CsRbVF2Br4 in I-4m2 / DFT-PBEsol / magnetic moment: 0.1 μB per atom
tetragonal EuCuOSe in P4/nmm, no. 129, (100) facet, film 3.9 angstroms in thickness / DFT-HSE06 / magnetic moment: 1.5 μB per atom
monoclinic Sc$_{2}$V$_{2}$O$_{7}$ in C2/m, no. 12, (010) facet, film 13.3 angstroms in thickness / DFT-HSE06 / magnetic moment: 0.2 μB per atom
GdTlTe2 in R-3m, (11-20) surface, 8.8 Å film / mBEEF / magnetic moment: 1.8 μB per atom
BaIrO4 in C2/c / DFT-r2SCAN / magnetic moment: 0.2 μB per atom
hexagonal TaCrGe in P$\bar{6}$2m, no. 189, (10$\bar{1}$0) facet, film 11.6 angstroms in thickness / DFT-HSE06 / magnetic moment: 0.4 μB per atom
rhombohedral CrSb$_{3}$S$_{8}$ in R$\bar{3}$m, no. 166 / revTPSS / magnetic moment: 0.1 μB per atom
Ti3VN4 in Pm-3m / DFT (LDA) / magnetic moment: 0.0 μB per atom
HfFeGe in I4/mmm, (001) surface, 6.6 Å film / optB86b-vdW / magnetic moment: 0.6 μB per atom
FeRh$_{2}$Al$_{8}$, thin (001)-oriented layer, around 11 Å in thickness, indices relative to the ordered structure's axes, outermost Al exchanged for Ga / HISS / magnetic moment: 0.1 μB per atom
triclinic Mg$_{2}$MnI$_{3}$Br$_{3}$ in P1, no. 1 / rVV10 / magnetic moment: 0.6 μB per atom
tetragonal NiAu in P4/nmm, no. 129 / DFT-HSE06 / magnetic moment: 0.4 μB per atom